Simulation summary

Au5Cu3 (space group Cmmm), Cd substituting for Au (site 1 of 3), 1 in 20; MACE-MPA-0 (machine-learned potential); substitutional energy -0.22 eV
Hf₄SbAs₂P (space group P6̄m2, #187), In incorporated on the Sb sublattice, substituted fraction x = 1/4; DFT (r2SCAN) (remark: doubtful); substitutional energy 1.50 eV
TiSnSe₄ (space group P3̄m1, #164), Sb incorporated on the Ti sublattice, substituted fraction x = 1/6; HSE06+D3(BJ); substitutional energy 3.24 eV
tantalum disulphide (space group R3̄m, #166), vanadium incorporated on the Ta sublattice, substituted fraction x = 1/8; PET-OMat-S (machine-learned potential) (remark: doubtful: it includes the strain energy of another functional's geometry); substitutional energy 0.42 eV
V₂MoIr (space group Fm3̄m, #225), Pt incorporated on the Ir sublattice, substituted fraction x = 1/8; DFT (r2SCAN); substitutional energy 0.42 eV
Ca₂IrPd₃Ga₄ (space group C222, #21), Sn incorporated on the Ga sublattice (site 1 of 3), substituted fraction x = 1/12; TM (remark: doubtful: it includes the strain energy of another functional's geometry); substitutional energy 0.10 eV
ScAu₂Al (space group Fm3̄m, #225), Pb incorporated on the Al sublattice, substituted fraction x = 1/8; DFT-PBEsol; substitutional energy 1.01 eV
Ag₃NO₃Se (space group R3c, #161), Br incorporated on the Se sublattice, substituted fraction x = 1/4; DFT-PBEsol; substitutional energy 4.18 eV
digallium pentatelluride (space group I4/m, #87), Hf incorporated on the Ga sublattice, substituted fraction x = 1/8; DFT-PBEsol; substitutional energy 0.18 eV
chalcopyrite MgSiAs2 (space group I-42d), Ga substituting for Mg, 1 in 16; DFT (r2SCAN) (remark: doubtful); substitutional energy 1.82 eV
double perovskite NaLa₂RuO₆, Li incorporated on the Na sublattice, substituted fraction x = 1/4; optB88-vdW (remark: not the ground state; doubtful: it includes the strain energy of another functional's geometry); substitutional energy -0.60 eV
YCuAl₂ (space group C2/m, #12), Ta incorporated on the Y sublattice (20-fold site), substituted fraction x = 1/9; AM05 (remark: doubtful: it includes the strain energy of another functional's geometry); substitutional energy 2.73 eV
BaMnFeP₂ (space group I4̄m2, #119), As incorporated on the P sublattice, substituted fraction x = 1/10; DFT (LDA) (remark: doubtful: it includes the strain energy of another functional's geometry); substitutional energy 0.94 eV
Sr₃Au₂Al₇ (space group C2/m, #12), Sn incorporated on the Al sublattice (7-fold site), substituted fraction x = 1/21; DFT-PBEsol; substitutional energy -0.20 eV
Sc₃S₄ (space group Cmmm, #65), Bi incorporated on the Sc sublattice (site 2 of 2), substituted fraction x = 1/12; DFT-PBEsol; substitutional energy 5.19 eV
6H-BaFeO3 (space group P63/mmc), Cd substituting for Fe (site 2 of 2), 1 in 6; BEEF-vdW (remark: doubtful: it includes the strain energy of another functional's geometry); substitutional energy 2.57 eV